First-principles data

| compound | case | method | remark | thermodynamic threshold energy at 0 K [eV] |
|---|---|---|---|---|
| gas-phase dissociative ionization e⁻ + NsBu2 → CH3CH2CHNCH(CH3)CH2CH3 + CH3⁺ + 2 e⁻ | parent molecule: di-sec-butylaminyl radical | B2GP-PLYP-D3(BJ)//ωB97X-D3(BJ) | not checked against measurements | 10.49 |
| gas-phase dissociative ionization e⁻ + C6H5I → Ph⁺ + I + 2 e⁻ | parent molecule: iodobenzene | PBE0-D3(BJ)//ωB97X-D3(BJ) | - | 11.10 |
| gas-phase dissociative electron attachment e⁻ + MoMeCl2 → MoCl2⁻ + CH3 | - | PBE0-D3(BJ)//ωB97X-D3(BJ) | not checked against measurements | 0.07 |
| gas-phase dissociative ionization e⁻ + BMe3(NH3) → BMe2(NH3)⁺ + CH3 + 2 e⁻ | - | ωB97M-V//ωB97X-D3(BJ) | not checked against measurements | 8.65 |
| gas-phase reaction e + FeF2(CO) → FeF(CO) + F⁺ + 2e | - | PBE0-D3(BJ)//ωB97X-D3(BJ) | not checked against measurements | 22.11 |
| gas-phase reaction e + SnBrI3 → SnI3 + Br⁺ + 2e | - | B2GP-PLYP-D3(BJ)//ωB97X-D3(BJ) | not checked against measurements | 14.51 |
| electron-impact fragmentation of MoO2Cl2(AsH3) gas into the cation MoO2Cl(AsH3)⁺ and the atomic anion Cl⁻ | - | PBE0-D3(BJ)//ωB97X-D3(BJ) | not checked against measurements | 7.41 |
| reaction RuO2I(g) + e⁻ → RuO2(g) + I⁻(g) | - | r2SCAN-D4//ωB97X-D3(BJ) | not checked against measurements | -0.16 |
| gas-phase ion-pair formation e⁻ + HfEt(NMe2) → HfEt⁺ (rearranged) + NMe2⁻ + e⁻ | - | CCSD(T)//ωB97X-D3(BJ) | not checked against measurements; the spin-orbit correction may lower a closed shell slightly too much | 10.00 |
| reaction SnS2(g) + e⁻ → SnS(g) + S⁻(g) | - | PBE0-D3(BJ)//ωB97X-D3(BJ) | not checked against measurements | 0.38 |
| Br⁺ + Nb + 2e⁻ channel in the electron ionization of gas-phase NbBr | - | PBE0-D3(BJ)//ωB97X-D3(BJ) | not checked against measurements; includes a large, rough spin-orbit shift | 15.61 |
| the gas-phase dissociative electron attachment e⁻ + Si(NCO)3 → Si(NCO)2⁻ + NCO | - | B2GP-PLYP-D3(BJ)//ωB97X-D3(BJ) | not checked against measurements | 2.18 |